Mg2Ir (Cmcm) / r²SCAN / per-atom electron population of the occupied Ir(5d) states 8.7 / band center ε_5d − EF of occupied Ir states -2.09 eV
tetragonal Co₂VSi (No. 123) / r²SCAN / average partial charge on cobalt by Bader partitioning -0.77 e / average partial charge on vanadium by Bader partitioning 0.89 e / average partial charge on silicon by Bader partitioning 0.65 e
hexagonal Ni₂SbSe₂ (No. 194) / r2SCAN+rVV10 / average interband ε₂ between 800 and 2500 nm 30
tetragonal Mg₅AgSn₄ (No. 123) / r²SCAN / mean Mg Bader volume 7.6 Å^3 / mean Ag Bader volume 32.9 Å^3 / mean Sn Bader volume 38.3 Å^3
AgBi2InS5 (Cmc21) / r2SCAN shifted to the HSE06 gap / static refractive index n(0) 2.96 / clamped-ion dielectric permittivity ε(∞) 8.75 / RI at 589 nm 3.34 / birefringence in the long-wavelength limit 0.149 / birefringence Δn at 589 nm 0.191 / optical absorption edge at 1 μm⁻¹ (direct transitions only) 2.40 eV
monoclinic Ce(AsO₄)Br (No. 12) / r2SCAN shifted to the HSE06 gap / index of refraction at 589 nm for light polarized perpendicular to the ab-plane 2.38 / index of refraction along b at a wavelength of 589 nm 2.24 / refractive index for 589 nm light polarised parallel to the a-axis 2.72
monoclinic Na₂HoTmSe₄ (No. 10) / r2SCAN+rVV10 / shortest Tm–Se distance 2.82 Å / shortest Ho–Se distance 2.84 Å / shortest Na–Se distance 2.98 Å
rhombohedral Cs₃Np₃ZrS₈ (No. 166) / r2SCAN+rVV10 / hole effective mass mh* in the (001) plane 0.75 mₑ / hole effective mass along [001] 16 mₑ
monoclinic AgAuSb₄ (No. 14) / r2SCAN+rVV10 / average partial charge on silver by Bader partitioning -0.23 e / average partial charge on gold by Bader partitioning -0.70 e / average partial charge on antimony by Bader partitioning 0.23 e
orthorhombic YPdGa (No. 62) / r²SCAN (remark: metallic, and in good metals electrons carry most of the heat) / Wiedemann–Franz electronic thermal conductivity at room temperature 17 W/(m K) / B/G 3.74 / longitudinal wave velocity 4.32 km/s / shear sound velocity 1.92 km/s / mean sound velocity vm 2.16 km/s / Debye temp. 239 K / κL,min 0.62 W/(m K)
monoclinic Na₃CrNp₂N₆ (No. 12) / r2SCAN shifted to the HSE06 gap / static refractive index n(0) 2.84 / clamped-ion dielectric permittivity ε(∞) 8.05 / RI at 589 nm 3.44 / birefringence in the long-wavelength limit 0.827 / birefringence Δn at 589 nm 1.505 / optical absorption edge at 1 μm⁻¹ (direct transitions only) 1.90 eV
hexagonal Y₂SnN (No. 194) / r²SCAN / rigidity modulus 61.5 GPa / Young's modulus E 153 GPa / Poisson's ratio σ 0.24 / ρ 6.20 g/cm3 / bulk modulus under hydrostatic loading 99.4 GPa / elastic anisotropy index Aᵁ 0.01